DFT results

Mg2HgZnSe3S (Cm), at 1.5 GPa / HSE06 / cell volume per atom 24.6 Å³ per atom
Cd1 Ge1 Li2 Se2 Te2 (Ama2) / SCAN+rVV10 (remark: doubtful: it includes the strain energy of another functional's geometry) / energy per atom referenced to the Fmm2 atomic arrangement 106.9 meV per atom
Ba6Ni5O15 (R32) / r²SCAN / cell volume per atom 13.9 Å³ per atom
WAs2 (tungsten diarsenide) (Cmc2_1), -1.5% strain along the [001] axis, no transverse cell relaxation / r²SCAN / DOS near EF (about ±0.2 eV) 0.182 states/eV per atom / E(ε) − E(0) 3.462 meV per atom / uniaxial tensile stress (negative in compression) -4.270 GPa